Computed values

Ti8Nb2Rh [C2/m] by r²SCAN (remark: metallic, and in good metals electrons carry most of the heat) -> Pugh's ratio B/G 2.99, P-wave velocity VP 5.58 km s⁻¹, shear-wave speed cs 2.68 km s⁻¹, average sound velocity 3.02 km s⁻¹, Debye temperature θD 350 K, amorphous limit of the lattice thermal conductivity 0.93 W m⁻¹ K⁻¹